DFT results

## BaSr3OTe3 (space group P4/nmm), (110)-oriented surface
DFT (r2SCAN) results
remark: perhaps lowered by a distortion
surface energy γ: 0.33 J/m2

## BeGaAsTe (space group Pmn21), (100) surface
r²SCAN+rVV10 results
surface energy γ: 0.65 J/m2

## Pd2Cu11Zn7 (space group P4/mmm), (001)-oriented surface
DFT (r2SCAN) results
surface energy γ: 1.33 J/m2

## Sr4Ga8Ge15 (space group R3), (11-20)-oriented surface
r²SCAN+rVV10 results
remark: perhaps lowered by a distortion
surface energy γ: 1.01 J/m2

## CoPt3 (space group Pm-3m), (111)-oriented surface
DFT (r2SCAN) results
surface energy γ: 1.73 J/m2

## MnGe2O6 (space group P4_2/mnm), (110)-oriented surface
DFT (r2SCAN) results
surface energy γ: 1.14 J/m2

## Li2AgIn2AlTe6 (space group I-42d), (110)-oriented surface
DFT (r2SCAN) results
surface energy γ: 0.33 J/m2

## Bi14O20(SO4) (space group Cm), (22-1)-oriented surface
DFT (r2SCAN) results
surface energy γ: 0.26 J/m2

## Mg3Rh4Al (space group Im-3m), (110)-oriented surface
DFT (PBEsol) results
surface energy γ: 1.86 J/m2

## cubic ZrW2O8 (space group P2_13), (100)-oriented surface
DFT (r2SCAN) results
remark: perhaps lowered by a distortion
surface energy γ: 0.60 J/m2

## Ag2MgGeS4 (space group Pc), (230) surface
DFT (r2SCAN) results
remark: perhaps lowered by a distortion
surface energy γ: 0.41 J/m2

## CdSiP2 (space group I-42d), (101)-oriented surface
DFT (r2SCAN) results
remark: perhaps lowered by a distortion
surface energy γ: 0.98 J/m2

## NaTa3N5 (space group Cmcm), (110) surface
DFT (r2SCAN) results
surface energy γ: 1.18 J/m2

## Ag (space group Fm-3m), (111) surface
DFT (r2SCAN) results
surface energy γ: 0.91 J/m2
lab value: Ag (Fm-3m): mean surface energy 1.12 J/m² (at the melting point)

## NO2F (space group Cmc2_1), (110)-oriented surface
r²SCAN+rVV10 results
surface energy γ: 0.11 J/m2

## TiTaB2 (space group Pmmm), (103)-oriented surface
DFT (r2SCAN) results
surface energy γ: 3.23 J/m2